At the HSE06 level, BaCuSn (P63/mmc, hexagonal) shows a lowest zone-centre optic mode frequency (negative when imaginary) of 51.50 1/cm.
According to HSE12s, hcp Ag (P63/mmc, hexagonal) (+2.25% shear deformation between [0001] and [11-20]) has a lowest zone-centre optic mode frequency (negative when imaginary) of 67.40 1/cm.
At the MACE-MPA-0 (machine-learned potential) level, Na3Au2Br (P4/mmm, tetragonal) shows a lowest zone-centre optic mode frequency (negative when imaginary) of 32.09 1/cm.
According to HSE06, CoNi2Zn3 (P4/mmm, tetragonal) has a lowest zone-centre optic mode frequency (negative when imaginary) of 128.5 1/cm.
According to HSE06, Cd2HgBeS4 (Pmm2, orthorhombic) has a lowest zone-centre optic mode frequency (negative when imaginary) of 35.56 1/cm.
According to r²SCAN, FeNi7 (Fm-3m) (on the lattice of FePd7) has a lowest zone-centre optic mode frequency (negative when imaginary) of 83.44 1/cm.
According to rVV10, ordered In0.5Al0.5P (I-42d, tetragonal) (+1.5% biaxial strain parallel to (001)) has a lowest zone-centre optic mode frequency (negative when imaginary) of 81.97 1/cm.
At the PET-OMat-S (machine-learned potential) level, Cu2HfTe3 (P21/m, monoclinic) shows a lowest zone-centre optic mode frequency (negative when imaginary) of 29.61 1/cm.
At the PBEsol level, AlSbO4 (P21, monoclinic) shows a lowest zone-centre optic mode frequency (negative when imaginary) of -42.59 1/cm.
According to HSE06, La3As2P (P-3m1) has a lowest zone-centre optic mode frequency (negative when imaginary) of 80.42 1/cm.
According to r²SCAN, Cs2HfBr5I (I4mm, tetragonal) (uniaxially strained by +2% along [110]) has a lowest zone-centre optic mode frequency (negative when imaginary) of 20.20 1/cm, a direction-averaged optical dielectric constant of 3.203 and a n_avg (long-wavelength limit, mean over directions) of 1.790.
According to HSE06, TaRuNiZn (F-43m) has a lowest zone-centre optic mode frequency (negative when imaginary) of 171.4 1/cm.
At the PET-MAD-S 1.6+D3(BJ) (machine-learned potential) level, K5H4I (Immm, orthorhombic) shows a lowest zone-centre optic mode frequency (negative when imaginary) of -40.60 1/cm.
According to HSEsol, BaMgAl (I4/mmm, tetragonal) has a lowest zone-centre optic mode frequency (negative when imaginary) of 70.16 1/cm.
According to r²SCAN+D3(BJ), NSe (C2/c, monoclinic) (external pressure of 0.5 GPa) has a lowest zone-centre optic mode frequency (negative when imaginary) of 38.84 1/cm.
According to r²SCAN, Lu6As2PSb3 (C2/m) has a lowest zone-centre optic mode frequency (negative when imaginary) of 69.28 1/cm.
At the r²SCAN level, ordered In0.8Al0.2As (Imm2, orthorhombic) shows a lowest zone-centre optic mode frequency (negative when imaginary) of 47.49 1/cm.
At the LDA level, ReAlSn (I4mm, tetragonal) shows a lowest zone-centre optic mode frequency (negative when imaginary) of 155.9 1/cm.
According to LDA, NaCl-type MgSe (uniaxially strained by -2% along [111]) has a lowest zone-centre optic mode frequency (negative when imaginary) of 206.9 1/cm.
According to PET-OMat-S (machine-learned potential), CsCl-type CoAl (+4.5% shear deformation between [001] and [110]) has a lowest zone-centre optic mode frequency (negative when imaginary) of 294.2 1/cm.
According to MACE-MPA-0 (machine-learned potential), LaP2O4I (P4/mmm) has a lowest zone-centre optic mode frequency (negative when imaginary) of -472.2 1/cm.
At the rVV10 level, HfTi4Se10 (P-3m1) shows a lowest zone-centre optic mode frequency (negative when imaginary) of 14.98 1/cm.
At the r²SCAN level, AlN shows a lowest zone-centre optic mode frequency (negative when imaginary) of 249.8 1/cm, a κl,avg (300 K) of 342.9 W m⁻¹ K⁻¹, a lattice thermal conductivity perpendicular to the c axis at room temperature of 355.8 W m⁻¹ K⁻¹, a lattice thermal conductivity parallel to c (300 K) of 317.2 W m⁻¹ K⁻¹ and a direction-averaged lattice contribution to the thermal conductivity at room temperature with every element isotopically pure of 343.3 W m⁻¹ K⁻¹. As measured, it has a thermal conductivity of 285 W/(m K) (300 K) and a thermal conductivity of 250 W/(m K) (ceramic).
According to PBEsol, Sc2HfNbO (P4/mmm, tetragonal) has a lowest zone-centre optic mode frequency (negative when imaginary) of 125.5 1/cm.
According to r²SCAN, Na2MgGeTe4 (I-42m) has a lowest zone-centre optic mode frequency (negative when imaginary) of 52.48 1/cm.
At the PBEsol level, MgGaAlSe2Te2 (C2) shows a lowest zone-centre optic mode frequency (negative when imaginary) of 57.15 1/cm, a direction-averaged optical dielectric constant of 7.410 and a n_avg (long-wavelength limit, mean over directions) of 2.722.
At the HISS level, Mn3Ge (Fm-3m, cubic) shows a lowest zone-centre optic mode frequency (negative when imaginary) of 128.3 1/cm.
According to PBEsol, Ba2MnZn2As2O2 (I4/mmm, tetragonal) (+0.5% biaxial strain parallel to (001)) has a lowest zone-centre optic mode frequency (negative when imaginary) of 60.76 1/cm.
At the r²SCAN level, chalcopyrite CdSnP2 (I-42d) (+1.5% shear strain between [110] and [001]) shows a lowest zone-centre optic mode frequency (negative when imaginary) of 59.76 1/cm.
At the PBEsol level, BaAg2As2 (I4/mmm, tetragonal) (at the lattice parameters of BaAg2Si2) shows a lowest zone-centre optic mode frequency (negative when imaginary) of -66.95 1/cm.
At the PBEsol level, YGaN2 (P3m1, trigonal) shows a lowest zone-centre optic mode frequency (negative when imaginary) of 119.4 1/cm.
At the PET-MAD-S 1.6 (machine-learned potential) level, In4HgSeTe2 (P2/m) shows a lowest zone-centre optic mode frequency (negative when imaginary) of 34.04 1/cm.